SiO2, primary O recoil, α-quartz structure, bonded to 2 Si, 180-atom cell at 0 K, kicked about 3° off [000-1], 45° from pointing at a bonded neighbour, on a line that passes 1.2 Å from the Si atom 1.1 Å ahead; r2SCAN molecular dynamics (remark: this method missed its lab check in oxides); threshold displacement energy (for any lasting damage) 19.7 eV; threshold displacement energy (for a Frenkel pair, not necessarily of the struck atom) 19.7 eV
Si in No. 227, primary Si recoil, bonded to 4 Si, 144-atom cell at 0 K, kicked along [1 0.47 0.85], 16° from pointing at a bonded neighbour, on a line that passes 0.7 Å from the Si atom 2.3 Å ahead; r2SCAN molecular dynamics (remark: not checked against measurements; may be too low, as the damage wasn't relaxed); threshold displacement energy (for any lasting damage) 13.7 eV; threshold displacement energy (for a Frenkel pair, not necessarily of the struck atom) 13.7 eV
HfO2, recoiling O atom, monoclinic baddeleyite structure, axes a < b < c, β = 99°, bonded to 4 Hf, 192-atom cell at 0 K, kicked along [0.17 -1 0.28], 30° from pointing at a bonded neighbour, on a line that passes 1.1 Å from the Hf atom 1.9 Å ahead; r2SCAN molecular dynamics (remark: this method missed its lab check in oxides); threshold displacement energy (for any lasting damage) 34.2 eV; threshold displacement energy (for a Frenkel pair, not necessarily of the struck atom) 34.2 eV
C in No. 227, primary C recoil, bonded to 4 C, 184-atom cell at 0 K, kicked about 3° off [100], 52° from pointing at a bonded neighbour, on a line that passes 0.2 Å from the C atom 3.5 Å ahead; r2SCAN molecular dynamics (remark: not checked against measurements); threshold displacement energy (for any lasting damage) 31.1 eV; threshold displacement energy (for a Frenkel pair, not necessarily of the struck atom) 31.1 eV
GaAs in No. 216, primary As recoil, bonded to 4 Ga, 144-atom cell at 0 K, kicked about 3° off [110], 33° from pointing at a bonded neighbour, on a line that passes 0.2 Å from the As atom 4.0 Å ahead; r2SCAN molecular dynamics (remark: not checked against measurements); threshold displacement energy (for any lasting damage) 26.0 eV; threshold displacement energy (for a Frenkel pair, not necessarily of the struck atom) 26.0 eV
SiGe in F-43m, recoiling Ge atom, bonded to 4 Si, 144-atom cell at 0 K, kicked about 3° off [110], 33° from pointing at a bonded neighbour, on a line that passes 0.2 Å from the Ge atom 3.9 Å ahead; r2SCAN molecular dynamics (remark: not checked against measurements; the damage is inferred, as a replacement chain ran right across the periodic cell); threshold displacement energy (for any lasting damage) 26.0 eV; threshold displacement energy (for a Frenkel pair, not necessarily of the struck atom) 26.0 eV
Si3N4, primary N recoil, β-Si3N4 structure, off the threefold axes, bonded to 3 Si, 182-atom cell at 0 K, kicked about 3° off [0001], 34° from pointing at a bonded neighbour, on a line that passes 0.1 Å from the N atom 2.9 Å ahead; r2SCAN molecular dynamics (remark: not checked against measurements); threshold displacement energy (for any lasting damage) 19.7 eV
MoS2, primary S recoil, 2H polytype, bonded to 3 Mo, 150-atom cell at 0 K, at r2SCAN+rVV10's lattice, kicked about 3° off [000-1], 128° from pointing at a bonded neighbour, on a line that passes 0.2 Å from the Mo atom 4.7 Å ahead; r2SCAN molecular dynamics (remark: not checked against measurements); threshold displacement energy (for any lasting damage) 7.93 eV
AlN in P63mc, recoiling N atom, wurtzite structure, bonded to 4 Al, 192-atom cell at 0 K, kicked along [-0.37 1 -0.63 0.32], 20° from pointing at a bonded neighbour, on a line that passes 0.7 Å from the Al atom 1.8 Å ahead; r2SCAN molecular dynamics (remark: not checked against measurements); threshold displacement energy (for any lasting damage) 37.4 eV; threshold displacement energy (for a Frenkel pair, not necessarily of the struck atom) 37.4 eV